Simulation summary

Sr5 Tl4 Zn1 in No. 123 was studied in DFT (r2SCAN), where its ΔE_f equals -0.4 eV atom⁻¹.
C1 Se1 Y2 in No. 166 was studied in hybrid DFT (HSE06), where its theoretical energy band gap equals 0.4 eV.
S2 Sc4 Zn1 in No. 63 was studied in DFT (r2SCAN), where its theoretical energy band gap equals 0.0 eV.
beta-SeO2 was studied in HSE06+D3, where its theoretical minimum direct band gap equals 5.64 eV, its theoretical SOC-corrected band gap equals 5.28 eV, its volumetric mass density equals 4.37 g/cm^3 and its energy relative to competing phases equals 7 meV per atom. As measured, SeO2 (downeyite, P42/mbc) has a density of 4.161 g/cm³ (X-ray).